Simulation summary

- CaGa2Al (space group Pnma), neutral antisite Ca on the Ga sublattice (4-fold site), 32-atom cell: PBEsol mean density of states in a window of roughly ±0.4 eV centred on E_F 0.311 states/eV per atom
- WRh3 (space group P63/mmc), Si substituting for Rh, 1 in 18: MS-B86bl mean density of states in a window of roughly ±0.4 eV centred on E_F 0.694 states/eV per atom
- Si4C3Ge (space group Pmm2), P substituting for C (site 2 of 2), 1 in 12: PBEsol mean density of states in a window of roughly ±0.4 eV centred on E_F 0.158 states/eV per atom
- Ag5Cu2 (space group I4/mmm), neutral Ag self-interstitial, 35-atom cell: vdW-DF-cx mean density of states in a window of roughly ±0.4 eV centred on E_F 0.268 states/eV per atom
- ordered Sr0.5Ca0.5AuSn (space group P-3m1), Ba substituting for Sr, 1 in 6: optB88-vdW (remark: doubtful) mean density of states in a window of roughly ±0.4 eV centred on E_F 0.382 states/eV per atom
- Eu2Co3RuSi4 (space group C222): PBEsol mean density of states in a window of roughly ±0.4 eV centred on E_F 1.613 states/eV per atom, spin polarization ratio near the Fermi energy 68.17 %, shear modulus (VRH average) 85.47 GPa, aggregate Young's modulus Y (VRH) 209.6 GPa, ω_max(Γ) of the simulation cell 416.3 1/cm, largest on-site spin moment 6.601 Bohr magnetons
- HfFeB4 (space group Cmmm), neutral B-site vacancy (site 3 of 3), 24-atom cell: r2SCAN mean density of states in a window of roughly ±0.4 eV centred on E_F 0.328 states/eV per atom
- RhAg8 (space group I4/mmm): r2SCAN mean density of states in a window of roughly ±0.4 eV centred on E_F 0.414 states/eV per atom